Calculations on solid Os(C7H8)(C6H8) (C7H8 has SMILES Cc1ccccc1, C6H8 has SMILES C1=CCCC=C1) (molecular crystal, space group P-1, 2 formula units per primitive cell, hypothetical packing copied from the Ru analogue) with rev-vdW-DF2 (remark: this method missed its lab check on differences between like compounds; probably too high, as the crystal has no thermal expansion or disorder) yield a solid-to-vapor entropy change at 1 bar and 298 K of 218 J/(mol K).
With rev-vdW-DF2, we obtain for the sublimation Hf2(NMe2)8(s) → Hf2(NMe2)8(g) (molecular crystal, sp. gr. C2/c, Z(primitive) = 2) (remark: this method missed its lab check on differences between like compounds; probably too high, as the crystal has no thermal expansion or disorder; a very soft mode may overstate the entropy and pressure) a solid-to-vapor entropy change at 1 bar and 298 K of 238 J/(mol K).